Computed values

compound, symmetry, case, theory, V/N [Å3/atom]
L21 GaMnNi₂, -, -0.5% equibiaxial strain in (001), DFT-PBE, 12
Ge₂MgO₆Zn, #146, "ε_[112̄0] = -2.4%, uniaxial", MACE-MPA-0 (machine-learned potential), 10
cubic perovskite AlBiO3, Pm-3m, -, PBEsol+D3, 11
TaVN2, Imm2, -3% uniaxial strain along [010], DFT-PBEsol, 9